Compound, Case, Theory, Remark, Result
bare (10-10) surface of AlN, "ordered monolayer of the carboxylic acid C12H24O3 (R-COOH → RCOO* + H*, R = 11-hydroxyundecyl, H* on a surface anion), 3.24 molecules/nm², 1 per cell", optB88-vdW on rev-vdW-DF2 geometries, this kind of calculation missed its lab check; such changes were mostly too negative, "change in work function on coating (the step in the vacuum level, with no band bending) -1.29 eV"
"4H-SiC(0001), with one OH on each top Si atom", "ordered monolayer of the silanetriol C2H8O3Si (O-H* + R-Si(OH)3 → O-Si(OH)2R* + H2O, R = ethyl), 4.07 molecules per nm², 1 per cell", BEEF-vdW on rev-vdW-DF2 geometries, "this kind of calculation missed its lab check; on the hexagonally stacked one of this polytype's two terraces; such changes were mostly too negative; the silanes aren't cross-linked; the uncoated slab has two close forms, which differ in work function", "change in work function on coating (the step in the vacuum level, with no band bending) -0.08 eV"
clean Ta-terminated θ-TaN(0001), "ordered monolayer of the phosphonic acid C10H6F17O3P (R-PO(OH)2 → RPO3H* + ½ H2, R = 1H,1H,2H,2H-perfluorodecyl), 2.69 molecules/nm², 1 per cell", r²SCAN+rVV10 on rev-vdW-DF2 geometries, "this kind of calculation missed its lab check; such changes were mostly too negative; a packing that reacted further is lower, so the layer may not last", change in work function on coating -2.01 eV
clean rutile TiO2 (110) surface, "ordered monolayer of the sulfonic acid C4H10O3S (R-SO3H → RSO3* + H*, R = butyl, H* on a surface anion), 3.49 molecules/nm², 2 per cell", optB88-vdW on rev-vdW-DF2 geometries, this kind of calculation missed its lab check; sensitive to the slab's thickness; such changes were mostly too negative, "change in work function on coating (the step in the vacuum level, with no band bending) -0.60 eV"
uncovered (10-10) surface of hexagonal wurtzite-type ZnO, "ordered monolayer of the sulfonic acid C4H10O3S (R-SO3H → RSO3* + H*, R = butyl, H* on a surface anion), 3.98 molecules/nm², 2 per cell", r²SCAN+rVV10 on rev-vdW-DF2 geometries, this kind of calculation missed its lab check; such changes were mostly too negative, "change in work function on coating (the step in the vacuum level, with no band bending) -0.57 eV"
bare Cu(110) substrate, "ordered monolayer of the phosphonic acid C12H27O3P (R-PO(OH)2 → RPO3H* + ½ H2, R = dodecyl), 3.19 molecules/nm², 2 per cell", BEEF-vdW on rev-vdW-DF2 geometries, this kind of calculation missed its lab check; such changes were mostly too negative; a thicker slab binds a little more weakly, change in work function on coating -0.99 eV
bare rutile GeO2(110), "ordered monolayer of the alcohol C10H5F17O (R-OH → RO* + H*, R = 1H,1H,2H,2H-perfluorodecyl, H* on a surface anion), 2.8 molecules per nm², 1 per cell", optB88-vdW on rev-vdW-DF2 geometries, this kind of calculation missed its lab check; sensitive to the slab's thickness; such changes were mostly too negative, "change in work function on coating (the step in the vacuum level, with no band bending) -0.09 eV"
bare (100) surface of TiN, "ordered monolayer of the alkyne C20H38 (R-C≡CH → RCC* + ½ H2, R = octadecyl), 3.2 molecules/nm², 2 per cell", BEEF-vdW on rev-vdW-DF2 geometries, this kind of calculation missed its lab check; such changes were mostly too negative, change in work function on coating 0.83 eV
bare ZrN(100), "ordered monolayer of the carboxylic acid C5H10O2 (R-COOH → RCOO* + ½ H2, R = butyl), 3.18 molecules per nm², 1 per cell", optB88-vdW on rev-vdW-DF2 geometries, this kind of calculation missed its lab check; such changes were mostly too negative; noisy by about 0.05 eV, change in work function on coating 0.13 eV
bare (100) surface of MgO, "ordered monolayer of the thiol C6H6S (R-SH → RS* + H*, R = phenyl, H* on a surface anion), 3.79 molecules/nm², 2 per cell", optB88-vdW on rev-vdW-DF2 geometries, "this kind of calculation missed its lab check; such changes were mostly too negative; protons moved, so the layer isn't quite the equation's product", "change in work function on coating (the step in the vacuum level, with no band bending) 0.76 eV"
bare (110) surface of RuO2, "ordered monolayer of the sulfonic acid C12H26O3S (R-SO3H → RSO3* + H*, R = dodecyl, H* on a surface anion), 3.4 molecules/nm², 2 per cell", rev-vdW-DF2, "this kind of calculation missed its lab check; r2SCAN+rVV10's magnetism here may be an artefact; such changes were mostly too negative; without spin, though the layer may be magnetic", change in work function on coating -0.14 eV
bare Rh(111), "ordered monolayer of the phosphonic acid C12H11O3P (R-PO(OH)2 → RPO3H* + ½ H2, R = biphenyl-4-yl), 4.02 molecules per nm², 2 per cell", rev-vdW-DF2, this kind of calculation missed its lab check; such changes were mostly too negative, change in work function on coating -1.69 eV
adsorbate-free β-phase Ga2O3(010), "ordered monolayer of the phosphonic acid C10H6F17O3P (R-PO(OH)2 → RPO3H* + H*, R = 1H,1H,2H,2H-perfluorodecyl, H* on a surface anion), 1.46 molecules/nm², 1 per cell", r²SCAN+rVV10 on rev-vdW-DF2 geometries, "this kind of calculation missed its lab check; such changes were mostly too negative; protons moved, so the layer isn't quite the equation's product", "change in work function on coating (the step in the vacuum level, with no band bending) -0.29 eV"
bare Ni(111) substrate, "ordered monolayer of the alcohol C8H18O (R-OH → RO* + ½ H2, R = octyl), 5.5 molecules/nm², 2 per cell", rev-vdW-DF2, this kind of calculation missed its lab check; such changes were mostly too negative, change in work function on coating -2.22 eV
bare Pt(111), "ordered monolayer of the carboxylic acid C13H26O2 (R-COOH → RCOO* + ½ H2, R = dodecyl), 4.28 molecules per nm², 2 per cell", BEEF-vdW on rev-vdW-DF2 geometries, this kind of calculation missed its lab check; such changes were mostly too negative, change in work function on coating -1.91 eV
"bare tetragonal SrTiO3(001), TiO2-ended", "ordered monolayer of the carboxylic acid C11H5F17O2 (R-COOH → RCOO* + H*, R = 1H,1H,2H,2H-perfluorodecyl, H* on a surface anion), 2.2 molecules/nm², 2 per cell", rev-vdW-DF2, this kind of calculation missed its lab check; such changes were mostly too negative, "change in work function on coating (the step in the vacuum level, with no band bending) -0.28 eV"